First-principles data

When the reaction O-BH2* + H2O → O-BH(OH)* + H2 (co-reactant's ligand exchange; following O-H* + BH3 → O-BH2* + H2; the grafted B is bonded to one O of the surface) on α-cristobalite SiO2(101) with 4.9 single silanols per nm² (1.63 nm² cell) is calculated with transition-state theory on HSE06-D3(BJ)//r²SCAN+rVV10 with a CCSD(T) cluster correction (remark: r2SCAN+rVV10 missed its lab check on barriers), the base-10 logarithm of the forward reaction rate constant (s⁻¹) from the adsorbed complex at 300 °C is 4.3 and the base-10 logarithm of the forward reaction rate constant (s⁻¹) from the adsorbed complex at 400 °C is 5.5.